Computed values

Within r²SCAN, a monovacancy (V_C) in carbon in Fd-3m, cubic (net spin 3 μB at charge -1 and 2 μB at charge -2) (remark: this method missed its lab check) is found to have a double acceptor level (-/2-) above Ev of 4.19 eV and a double acceptor level (-/2-) below Ec of 0.17 eV. Within r2SCAN with HSE06 band edges, substitutional W on the In site (W_In) in ordered In0.125Al0.875N in Cm, monoclinic (an ordered alloy) (remark: spin-orbit coupling matters here, and is left out; less sure for a partly filled d or f shell; the host's gap may be too narrow) is found to have a double donor level (2+/+) above Ev of 2.36 eV, a double donor level (2+/+) below Ec of 2.17 eV, a donor level (+/0) above Ev of 3.85 eV and a donor level (+/0) below Ec of 0.68 eV. Within rev-vdW-DF2, Mo substitutional at the Se site of freestanding single-layer 2H-WSe2 (remark: such values missed their lab check) is found to have a donor level (+/0) above Ev of 0.21 eV, a donor level (+/0) below Ec of 1.38 eV, a (+1/0) charge transition level relative to the vacuum level of -5.10 eV, an acceptor level (0/-) above Ev of 1.37 eV, an acceptor level (0/-) below Ec of 0.23 eV and a (0/-1) charge transition level relative to the vacuum level of -3.94 eV. Within HISS, an interstitial Au atom (Au_i) in low quartz (silicon dioxide) (net spin 1 μB at charge 0 and 0 μB at charge -1, in a metastable form at charge -1) (remark: one charge is never the lowest (negative U); this method missed its lab check) is found to have an acceptor level (0/-) above Ev of 5.69 eV and an acceptor level (0/-) below Ec of 3.28 eV. Substitutional Mg on the As site (Mg_As) in monoclinic arsenic(III) selenide (on the 4e site with 3 Se neighbours at a mean 2.42 Å) was studied in r2SCAN+rVV10 with HSE06 band edges (remark: this method missed its lab check), where its transition level (+/-) above Ev equals 0.55 eV and its transition level (+/-) below Ec equals 1.45 eV. The P vacancy (V_P) in zinc-blende indium(III) phosphide in F-43m, cubic (in its lowest form at each charge) was studied in DD-r2SCAN, where its transition level (+/-) above Ev equals 1.03 eV, its pressure derivative of the (+1/-1) level position above the valence-band maximum equals -52 meV/GPa and its pressure derivative of the (+1/-1) level depth below the conduction-band minimum equals 139 meV/GPa. Substitutional Cu on the Zr site (Cu_Zr) in zirconium oxide in Pca2_1, orthorhombic was studied in HSE06 (remark: less sure for a partly filled d or f shell; the host's gap may be too narrow; this method missed its lab check), where its transition level (3+/+) above Ev equals 1.00 eV, its transition level (3+/+) below Ec equals 4.52 eV, its transition level (+/-) above Ev equals 1.31 eV, its transition level (+/-) below Ec equals 4.22 eV, its double acceptor level (-/2-) above Ev equals 1.38 eV and its double acceptor level (-/2-) below Ec equals 4.15 eV. Substitutional Ge on the N site (Ge_N) in wurtzite aluminum nitride (net spin 3 μB at charge +2 and 2 μB at charge +1) was studied in DD-r2SCAN, where its double donor level (2+/+) above Ev equals 2.23 eV and its double donor level (2+/+) below Ec equals 4.41 eV. Within HSE06, the complex formed by an interstitial H atom and substitutional Si on the Hf site (H_i–Si_Hf) in ordered Hf0.5Zr0.5O2 in Pc, monoclinic (an ordered alloy, in its lowest form at each charge) (remark: not checked against measurements) is found to have a transition level (+/-) above Ev of 3.64 eV, a pressure derivative of the (+1/-1) level position above the valence-band maximum of 27 meV/GPa and a pressure derivative of the (+1/-1) level depth below the conduction-band minimum of -16 meV/GPa. Within DD-r2SCAN, the Hf vacancy (V_Hf) in ferroelectric orthorhombic hafnium dioxide (net spin 0 μB at charge -2 and 1 μB at charge -3, in a metastable form at charge -3) (remark: one charge is never the lowest (negative U)) is found to have a triple acceptor level (2-/3-) above Ev of 2.31 eV and a triple acceptor level (2-/3-) below Ec of 4.56 eV. Within HSE06, substitutional Tc on the Si site (Tc_Si) in 4H-silicon carbide (on the quasi-cubic site of Si, net spin 2 μB at charge +1 and 1 μB at charge 0) is found to have a donor level (+/0) above Ev of 1.62 eV and a donor level (+/0) below Ec of 1.52 eV. Within HSE06, interstitial W in BN in F-43m (remark: a lower state may be missing; not converged with the cell's size; spin-orbit coupling matters here, and is left out; less sure for a partly filled d or f shell; the host's gap may be too narrow; this method missed its lab check) is found to have a triple donor level (3+/2+) above Ev of 1.48 eV, a triple donor level (3+/2+) below Ec of 4.31 eV, a double donor level (2+/+) above Ev of 1.89 eV, a double donor level (2+/+) below Ec of 3.90 eV, a donor level (+/0) above Ev of 2.42 eV and a donor level (+/0) below Ec of 3.37 eV. Within HSE06 + a hydrogenic model with r2SCAN's band mass, substitutional Ge on the Zn site (Ge_Zn) in indium gallium zinc oxide in R3m, rhombohedral (remark: the host's gap may be too narrow) is found to have a double donor level (2+/+) above Ev of 2.93 eV, a double donor level (2+/+) below Ec of 0.11 eV, a donor level (+/0) above Ev of 3.01 eV and a donor level (+/0) below Ec of 0.03 eV. Zn substitutional at the W site of freestanding single-layer 2H-WS2 was studied in dielectric-dependent range-separated hybrid r2SCAN (remark: such values missed their lab check), where its double acceptor level (-/2-) above Ev equals 2.70 eV, its double acceptor level (-/2-) below Ec equals 0.23 eV and its (-1/-2) charge transition level relative to the vacuum level equals -3.73 eV. An interstitial H atom (H_i) in rhombohedral bismuth(III) telluride in R-3m, rhombohedral was studied in HSE06 (remark: a lower state may be missing; spin-orbit coupling matters here, and is left out; this method missed its lab check), where its transition level (+/-) above Ev equals 0.61 eV and its transition level (+/-) below Ec equals 0.23 eV. Br substitutional at the Te site of freestanding single-layer 2H-MoTe2 was studied in HSE06 (remark: such values missed their lab check), where its donor level (+/0) above Ev equals 0.85 eV, its donor level (+/0) below Ec equals 0.72 eV, its (+1/0) charge transition level relative to the vacuum level equals -4.36 eV, its acceptor level (0/-) above Ev equals 1.42 eV, its acceptor level (0/-) below Ec equals 0.15 eV and its (0/-1) charge transition level relative to the vacuum level equals -3.79 eV.